Computed values

formula & space group & case & functional & remark & result \\
\hline
Al$_2$CsF$_9$Fe & C2/c, monoclinic & temperature: 300 & r²SCAN & - & share of the heat-carrying phonons' scattering that is by four-phonon collisions at 300 K by the Boltzmann equation in r2SCAN 12.8 %; free path beyond which half of the heat is carried at 300 K by the Boltzmann equation in r2SCAN 2.9 nm \\
Nd$_2$O$_5$PdPt & P4$_1$, tetragonal & - & r²SCAN & 4f levels left out & calculated least direct gap 1.66 eV \\
YAl2N3 & Cmc21 & - & r²SCAN & - & net moment 0.00 μB per atom \\
CsPbSb & P3m1, trigonal & - & r²SCAN & - & density 5.88 g/cm³; energy above competing phases 18 meV/atom; cohesive energy 2.46 eV/atom \\
PtTe$_4$ & R$\bar{3}$m, rhombohedral & - & r2SCAN+D4 & - & energy of formation -0.11 eV per atom \\
MoO$_3$-II & P2$_1$/m, monoclinic & - & r2SCAN+rVV10 & - & net moment 0.00 μB per atom \\
Ba3GaN3HF & P-1 & gap: G0W0, wavelength: 193, period: 100, width: 30, height: 150 & Meep, on r2SCAN with the gap of G₀W₀@r2SCAN & - & wire-grid extinction ratio at 193 nm 48.1 dB; wire-grid transmittance at 193 nm 28 % \\
CaO$_{12}$P$_4$V & C2/c, monoclinic & - & Boltzmann equation in r2SCAN+U & - & share of the lattice thermal conductivity that is tunnelling between modes at 300 K by the Boltzmann equation in r2SCAN+U 43.20 %; mean width of the phonons, as a share of their frequency, in r2SCAN+U at 300 K 5.6 % \\